1. Sc5Pt2Au3PbSn2Bi2 (Imm2): AMSET without the carriers' screening of phonons (r2SCAN's bands fitted to HSE06's, with spin-orbit coupling) share of polar phonons in the pure crystal's scattering of holes at 300 K 90 %, ratio of the best axis's peak power factor with holes at 300 K by AMSET to the worst axis's at that doping 1.1, peak power factor with holes at 300 K by AMSET along the best axis 65.2 μW/(cm K²), conductivity with 10¹⁹ holes per cm³ at 300 K by AMSET 584 S/cm, mobility with 10¹⁹ holes per cm³ at 300 K by AMSET 365 cm²/(V s)
2. alpha-GeTe (R3m), temperature: 300, bands: hse06, carriers: holes, doping: 19: AMSET without the carriers' screening of phonons (r2SCAN's bands fitted to HSE06's, with spin-orbit coupling) share of polar phonons in the pure crystal's scattering of holes at 300 K 61 %, rate at which polar phonons scatter holes in the pure crystal at 300 K 14.9 per ps, Seebeck coefficient with 10¹⁹ holes per cm³ at 300 K by AMSET 249 μV/K